Computed values

| formula | system | functional | remark | ¹⁷O QCC (C_Q) [MHz] |
|---|---|---|---|---|
| InGaZnO₄ quenched into the amorphous state at 270 K ps⁻¹ | O atom (bonded to 3 Ga and 1 Zn; to 3 Ga without the defect; 2.63 Å from the defect) at interstitial H (charge -1; as H on metal; nearest metals Ga at 1.7 Å, In at 2.3 Å, Ga at 2.5 Å, Ga at 2.6 Å and Zn at 3.1 Å) | HSE06 on r2SCAN geometries | such values missed their lab check; a learned potential made the glass; usually not the lowest form at this charge | 4.65 |